Computed values

TiC(100) (Fm-3m)/YN(100) (Fm-3m) was studied in r2SCAN+rVV10 (remark: this method failed a lab check: work of separation), where its work of separation per unit area equals 0.893 J m⁻².